Computed values

1. amorphous-phase InGaZnO₄, Zn atom (bonded to 4 O; 2.48 Å from the defect) at interstitial H (charge -1; as a hydroxyl; nearest metals Zn at 2.5 Å, Ga at 2.6 Å, Ga at 2.6 Å, Zn at 2.7 Å and In at 3.0 Å): HSE06 on r2SCAN geometries (remark: such values missed their lab check; a learned potential made the glass; it may ionize in a larger cell; metals trap two of the electrons, and in HSE06 such forms are almost never as stable as charge +1; includes a lasting rearrangement of the glass) quadrupole coupling C_Q of ⁶⁷Zn 19.8 MHz